Simulation summary

Formula, Case, Functional, Remark, Result
the aqueous reaction HF + SiH(OH)2(GeH3) → SiF(OH)2(GeH3) + H2, "undissociated molecules at 1 mol/L in pure water, no explicit solvent", ωB97M-V/C-PCM//B3LYP-D4, checked against only a few measurements, G(products) − G(reactants) at 25 °C -130.4 kJ/mol
the aqueous reaction HCl + Sn(OH)2(CH3)(OSn(OH)3) → Sn(OH)3(CH3) + SnCl(OH)3, "undissociated molecules at 1 mol/L in pure water, no explicit solvent", r2SCAN-D4/SMD//B3LYP-D4, checked against only a few measurements, G(products) − G(reactants) at 25 °C -59.5 kJ/mol
transformation of Ti(OH)3(OTi(OH)3) into Ti(OH)3(OS(O)2(OH)) by aqueous H2SO4 with release of Ti(OH)4, "un-ionized molecules at 1 M in pure water, without explicit solvation", r2SCAN-D4/SMD//B3LYP-D4, checked against only a few measurements, G(products) − G(reactants) at 25 °C -6.3 kJ/mol
formation of Sc(OH)2(NH2)(H2O) and Sc(OH)3(H2O) from H2O and Sc(OH)2(NHSc(OH)2(H2O))(H2O) in aqueous solution, "un-ionized molecules at 1 M in pure water, without explicit solvation", r2SCAN-D4/SMD//B3LYP-D4, checked against only a few measurements, G(products) − G(reactants) at 25 °C -45.8 kJ/mol
aqueous reaction H11N7Si4 (SMILES N[Si]12N[SiH]3N[SiH](N[SiH](N3)N1)N2) + H2O → H13N7OSi4 (SMILES N[SiH]1N[SiH]2N[SiH](N1)N[Si](N)(O)N2), "un-ionized molecules at 1 M in pure water, without explicit solvation", PBE0-D3(BJ)/SMD//B3LYP-D4, checked against only a few measurements, G(products) − G(reactants) at 25 °C -84.1 kJ/mol
formation of YF2(OH)(H2O) and Y(OH)3(H2O) from HF and Y(OH)2(OYF(OH)(H2O))(H2O) in aqueous solution, "un-ionized molecules at 1 M in pure water, without explicit solvation", LC-ωPBE-D3(BJ)/SMD//B3LYP-D4, checked against only a few measurements; the continuum hydrates HF too weakly, G(products) − G(reactants) at 25 °C -32.0 kJ/mol
aqueous reaction between Nb(O)(OH)2(ONb(O)(OH)2) and H3PO4 that yields P(O)(OH)2(ONb(O)(OH)2) plus Nb(O)(OH)3, "un-ionized molecules at 1 M in pure water, without explicit solvation", r2SCAN-D4/SMD//B3LYP-D4, checked against only a few measurements, G(products) − G(reactants) at 25 °C 3.5 kJ/mol
the aqueous reaction HF + SiH(OSiH3)3 → SiF(OSiH3)3 + H2, "undissociated molecules at 1 mol/L in pure water, no explicit solvent", ωB97M-V/SMD//B3LYP-D4, checked against only a few measurements; the continuum hydrates HF too weakly, G(products) − G(reactants) at 25 °C -117.5 kJ/mol; electronic energy of reaction -113.9 kJ/mol
process H2O2 + SiH4 → H2O + SiH3(OH) in the aqueous phase, "un-ionized molecules at 1 M in pure water, without explicit solvation", ωB97M-V/C-PCM//B3LYP-D4, checked against only a few measurements, G(products) − G(reactants) at 25 °C -410.1 kJ/mol
the aqueous reaction S(O)2(OH)(OOH) + SiH(SiH3)3 → H2SO4 + Si(OH)(SiH3)3, "undissociated molecules at 1 mol/L in pure water, no explicit solvent", ωB97M-V/SMD//B3LYP-D4, checked against only a few measurements, G(products) − G(reactants) at 25 °C -414.0 kJ/mol; electronic energy of reaction -419.5 kJ/mol
the aqueous reaction H2O + H14Si9 (SMILES [SiH2]1[SiH]2[SiH2][SiH]3[SiH2][SiH]1[SiH2][SiH]3[SiH2]2) → H14OSi9 (SMILES O[Si]12[SiH2][SiH]3[SiH2][SiH]([SiH2][SiH]1[SiH2]3)[SiH2]2) + H2, "undissociated molecules at 1 mol/L in pure water, no explicit solvent", ωB97M-V/C-PCM//B3LYP-D4, checked against only a few measurements, G(products) − G(reactants) at 25 °C -44.4 kJ/mol
formation of Si(OH)4 and YF(OH)2(H2O) from HF and Y(OH)2(OSi(OH)3)(H2O) in aqueous solution, "un-ionized molecules at 1 M in pure water, without explicit solvation", ωB97M-V/C-PCM//B3LYP-D4, checked against only a few measurements, G(products) − G(reactants) at 25 °C -47.7 kJ/mol
the aqueous reaction HF + GeH2F(GeH3) → GeH2F2 + GeH4, "undissociated molecules at 1 mol/L in pure water, no explicit solvent", PBE0-D3(BJ)/SMD//B3LYP-D4, checked against only a few measurements; the continuum hydrates HF too weakly, G(products) − G(reactants) at 25 °C -27.5 kJ/mol
the aqueous reaction H2O2 + [Si(OH)3(BH3)]⁻ → H2O + [Si(OH)3(OBH3)]⁻, "undissociated molecules at 1 mol/L in pure water, no explicit solvent", DLPNO-CCSD(T)/CBS//B3LYP-D4 plus ωB97M-V/SMD solvation, checked against only a few measurements, G(products) − G(reactants) at 25 °C -498.4 kJ/mol
the aqueous reaction HF + H8N4Si2 (SMILES N[Si]1(N)N[SiH2]N1) → SiF(NH2)2(NHSiH2NH2), "undissociated molecules at 1 mol/L in pure water, no explicit solvent", ωB97M-V/SMD//B3LYP-D4, checked against only a few measurements; the continuum hydrates HF too weakly, G(products) − G(reactants) at 25 °C -131.6 kJ/mol; electronic energy of reaction -168.6 kJ/mol
process H2O + SiF(OH)2(OSiH3) → SiH3(OH) + SiF(OH)3 in the aqueous phase, "un-ionized molecules at 1 M in pure water, without explicit solvation", LC-ωPBE-D3(BJ)/SMD//B3LYP-D4, checked against only a few measurements, G(products) − G(reactants) at 25 °C 5.3 kJ/mol
process H2O2 + GeH2(SiH3)2 → H2O + GeH(OH)(SiH3)2 in the aqueous phase, "un-ionized molecules at 1 M in pure water, without explicit solvation", ωB97M-V/SMD//B3LYP-D4, checked against only a few measurements, G(products) − G(reactants) at 25 °C -346.0 kJ/mol; electronic energy of reaction -363.0 kJ/mol
the aqueous reaction HF + Si(OH)3(SiH2OH) → SiH2F(OH) + SiH(OH)3, "undissociated molecules at 1 mol/L in pure water, no explicit solvent", ωB97M-V/SMD//B3LYP-D4, checked against only a few measurements; the continuum hydrates HF too weakly, G(products) − G(reactants) at 25 °C -168.5 kJ/mol; electronic energy of reaction -161.8 kJ/mol
aq. reaction forming Nb(O)(OH)2(NH2) plus Nb(O)(OH)3 from H2O plus Nb(O)(OH)2(NHNb(O)(OH)2), "un-ionized molecules at 1 M in pure water, without explicit solvation", ωB97M-V/C-PCM//B3LYP-D4, checked against only a few measurements, G(products) − G(reactants) at 25 °C -52.6 kJ/mol
aqueous reaction between Si(OH)3(OGe(OH)3) and H3PO4 that yields P(O)(OH)2(OGe(OH)3) plus Si(OH)4, "un-ionized molecules at 1 M in pure water, without explicit solvation", LC-ωPBE-D3(BJ)/SMD//B3LYP-D4, checked against only a few measurements, G(products) − G(reactants) at 25 °C 1.9 kJ/mol
formation of [Ga(OH)4]⁻ and NH3 from [Ga(OH)3(NH2)]⁻ and H2O in aqueous solution, "un-ionized molecules at 1 M in pure water, without explicit solvation", ωB97M-V/C-PCM//B3LYP-D4, checked against only a few measurements, G(products) − G(reactants) at 25 °C -51.3 kJ/mol
process HF + GeH2(GeH3)2 → GeH2F(GeH3) + GeH4 in the aqueous phase, "un-ionized molecules at 1 M in pure water, without explicit solvation", DLPNO-CCSD(T)/CBS//B3LYP-D4 plus ωB97M-V/SMD solvation, checked against only a few measurements; the continuum hydrates HF too weakly, G(products) − G(reactants) at 25 °C -14.6 kJ/mol
process H2O + GeH2F(SiH3) → H2 + GeHF(OH)(SiH3) in the aqueous phase, "un-ionized molecules at 1 M in pure water, without explicit solvation", PBE0-D3(BJ)/SMD//B3LYP-D4, checked against only a few measurements, G(products) − G(reactants) at 25 °C -14.7 kJ/mol
formation of Ga(OH)2(NH2)(H2O) and Ga(OH)3(H2O) from NH3 and Ga(OH)2(OGa(OH)2(H2O))(H2O) in aqueous solution, "un-ionized molecules at 1 M in pure water, without explicit solvation", LC-ωPBE-D3(BJ)/SMD//B3LYP-D4, checked against only a few measurements, G(products) − G(reactants) at 25 °C -4.3 kJ/mol